Computed values

Crystal & System & Theory & Remark & Segregation energy, E$_{seg}$, with the solute at an interstitial site in bulk TiSi$_2$ as reference (negative for attraction) [eV] \\
\hline
interstitial F at the metastable form of the coincidence interface of C54 TiSi2(001) with N-terminated TiN(111) & most stable interstitial site, one solute atom per 1.38 nm², matched at 7:19 surface cells, rotated by 4.2°, TiN strained by -3.1% and -3.6%, with a the shortest axis and c the longest & r2SCAN meta-GGA & not checked against measurements; an idealized interface, with no sites tried inside the TiN; the clean interface may be only metastable & -3.04 \\